{"compound": "barium triselenide (BaSe3)", "space_group": "Cmcm", "method": "DFT-r2SCAN", "bulk modulus B0 [GPa]": 20}
{"compound": "HfPb2", "space_group": "Cmcm", "method": "DFT-HSE06", "bulk modulus B0 [GPa]": 80}